Simulation summary

CuAg12Au3 (P4/mmm), Pd substituting for Ag (Pd_{Ag}) (site 1 of 5), on 1 of 24 sublattice sites
functional: GAM
mean density of states in a window of roughly ±0.4 eV centred on EF: 0.312 states/eV per atom

Ga7Zn5La (C2), neutral La-on-Ga antisite defect (La_{Ga}) (next to 7 Ga, 1 La and 6 Zn), supercell of 26 atoms
functional: HLE17
mean density of states in a window of roughly ±0.4 eV centred on EF: 0.517 states/eV per atom

ZnRhHfSc (F-43m)
functional: DFT-r2SCAN
mean density of states in a window of roughly ±0.4 eV centred on EF: 0.603 states/eV per atom

orthorhombic AlGdO3(100) surface, 10.6 Å thin film
functional: SevenNet-l3i5 (machine-learned potential)
surface formation energy: 1.3 J m⁻²

Al4Np(100) surface (Imma), 8.8 Å thin film
functional: DFT-PBEsol
remark: not the ground state
work function φ: 3.8 eV

MnB2GeO6 (R-3), Sn substituting for B, 1 in 8
functional: DFT-r2SCAN
lattice parameter a: 4.742 angstrom
cell length c: 15.01 angstrom
avg. dopant–NN distance (3 neighbors): 1.963 angstrom
change in cell volume per atom: 6.370 %

MgGa3 (Pm-3m)
functional: DFT-HSE06
remark: doubtful
mean density of states in a window of roughly ±0.4 eV centred on EF: 0.370 states/eV per atom

NdRbS2(11-20) surface (R-3m), 4.1 Å thin film
functional: DFT-r2SCAN
EA: 3.5 eV

MoW6(001) surface (I4/mmm), 11.0 Å thin film
functional: MS-PBEl
mean density of states in a window of roughly ±0.2 eV centred on EF: 0.826 states/eV per atom

Zr4GeP2 (P21/m), neutral Zr monovacancy (V_{Zr}) (next to 2 Ge and 2 P), supercell of 28 atoms
functional: r2SCAN+rVV10
mean density of states in a window of roughly ±0.4 eV centred on EF: 0.506 states/eV per atom

CoIr2Ru (I-4m2), neutral Ir monovacancy (V_{Ir}) (site 1 of 2), supercell of 32 atoms
functional: BLYP
mean density of states in a window of roughly ±0.4 eV centred on EF: 1.375 states/eV per atom
net μ_spin per cell: 0.004 μB
largest local magnetic moment (spin contribution): 0.007 μB

Ag2Pt3(10-11) surface (R-3m), 4.8 Å thin film
functional: vdW-DF-C09
mean density of states in a window of roughly ±0.2 eV centred on EF: 1.157 states/eV per atom

PtFr2I6, (111)-oriented slab, ca. 13 Å thick, in the ordered crystal's own setting
functional: DFT-r2SCAN
EA: 4.6 eV

CuPdSr2As4(110) surface (Amm2), 7.9 Å thin film
functional: DFT-HSE06
work function φ: 3.8 eV

CdMgSeTe (I212121)
functional: DFT-r2SCAN
enthalpy of formation: -0.9 eV atom⁻¹

TaAs (I41md), Sb substituting for Ta (Sb_{Ta}), on 1 of 18 sublattice sites
functional: optB86b-vdW
remark: doubtful: it includes the strain energy of another functional's geometry
ΔE_sub: 4.0 eV

MgZnSn (Cmc21), In substituting for Zn, 1 in 8
functional: GAM
remark: doubtful: it includes the strain energy of another functional's geometry
ΔE_sub: 0.2 eV

H3OBr (R3m), Cl substituting for O (Cl_{O}), on 1 of 9 sublattice sites
functional: r2SCAN+D3(BJ)
lattice parameter a: 5.123 angstrom
avg. dopant–NN distance (3 neighbors): 1.752 angstrom
change in cell volume per atom: 9.082 %

Rb2CdZn2S4 (C2/m), neutral Cd-on-Zn antisite, 36-atom cell, from the pure elements
functional: DFT-HSE06
remark: doubtful: it includes the strain energy of another functional's geometry
defect formation enthalpy ΔHf: 0.5 eV

CdBeSe2 (Pna21)
functional: PET-OMat-S (machine-learned potential)
modulus of rigidity (Hill average): 27.03 GPa
VRH Young's modulus: 70.09 GPa
Voigt-Reuss-Hill Poisson ratio ν_VRH: 0.296
polycrystalline longitudinal sound velocity: 4.279 km/s
speed of sound (shear waves, polycrystal): 2.301 km/s
ΘD (elastic): 270.1 K

Si2GeSn (P3m1), Sb substituting for Sn (Sb_{Sn}) (next to 3 Ge and 1 Si), on 1 of 12 sublattice sites
functional: DFT-HSE06
calculated largest eigenvalue gap in the neighborhood of the Fermi level: 0.259 eV
calculated HOMO-LUMO gap: 0.000 eV

HgMnSe2 (P63/mmc), neutral Mn monovacancy (V_{Mn}), 32 atoms per supercell, pure elements as reference
functional: DFT-r2SCAN
defect formation enthalpy ΔHf: 4.1 eV

Ga4InIr5(110) surface (P4/mmm), 6.3 Å thin film
functional: SevenNet-l3i5 (machine-learned potential)
surface formation energy: 1.4 J m⁻²

AlCo2Si2 (P-3m1), Mn substituting for Co (Mn_{Co}), on 1 of 12 sublattice sites
functional: DFT-HSE06
mean density of states in a window of roughly ±0.4 eV centred on EF: 0.295 states/eV per atom

Sn2GeSi (Pm), neutral Sn monovacancy (V_{Sn}) (site 3 of 6), 24 atoms per supercell, pure elements as reference
functional: DFT (LDA)
remark: doubtful: it includes the strain energy of another functional's geometry
defect formation enthalpy ΔHf: 2.2 eV

Pt2AuLa (Cmcm)
functional: DFT-PBEsol
calculated electronic band gap: 0.0 eV

ScPdIn2 (Cmcm)
functional: DFT-PBEsol
calculated electronic band gap: 0.0 eV

FeLiC2O6 (R-3), S substituting for O (S_{O}), on 1 of 24 sublattice sites
functional: B1WC
remark: not the ground state
calculated largest eigenvalue gap in the neighborhood of the Fermi level: 1.878 eV
calculated HOMO-LUMO gap: 1.878 eV
net μ_spin per cell: 16 μB
largest local magnetic moment (spin contribution): 4.189 μB

Ni4PtSc5(110) surface (P4/mmm), 8.9 Å thin film
functional: DFT-r2SCAN
surface formation energy: 1.4 J m⁻²

YLuO3 (R-3), Sr substituting for Y, 1 in 6
functional: PBEsol+U
net μ_spin per cell: 0.999 μB
largest local magnetic moment (spin contribution): 0.147 μB

Cu4PdAg7Ta4 (I4mm)
functional: N12
V/N: 16 Å³ per atom

AuPdPt2Mg4 (R-3m), Cu substituting for Pt (Cu_{Pt}), on 1 of 8 sublattice sites
functional: DFT-r2SCAN
mean density of states in a window of roughly ±0.4 eV centred on EF: 0.314 states/eV per atom